DFT results

compound, case, method, remark, transition level above valence band of In0.5Ga0.5As (+1/0) [eV], transition level above valence band of In0.5Ga0.5As (+1/-1) [eV]
gallium vacancy near the interface of Al₂O₃ with the As-terminated (001) surface of In₀.₅Ga₀.₅As, "in In₀.₅Ga₀.₅As, 5.4 Å off interface 2, lower face (001) of In₀.₅Ga₀.₅As terminated by As against Al₂O₃, bonded to 4 As", r²SCAN, one site in one model; one charge is only metastable; the defect moves or rebonds away from this site; includes a wider rearrangement of the stack; not converged with the cell's size; the same calculation in HSE06 missed its lab check, 0.41, 0.26